Computed values

Task: estimate the result of a mean-field microkinetic model on r2SCAN+rVV10//rev-vdW-DF2 (worse than guessing on published processes) for thermal atomic layer deposition of TiN from TiI4 followed by (CH3)2NNH2 on the mixed N/Ti-terminated TiN(100) surface (doses: 10 Pa for 2 s then 100 Pa for 10 s, with 5 s purges) (remark: this model missed its lab check; the model lacks some of a nitride's states, so a lack of growth may be false; no growth of TiN; that may be false, as this functional puts deposition too far uphill).
Answer: net number of N atoms deposited per unit area per cycle at 400 °C 0.00 atoms/nm² and net number of Ti atoms deposited per unit area per cycle at 400 °C 0.00 atoms/nm²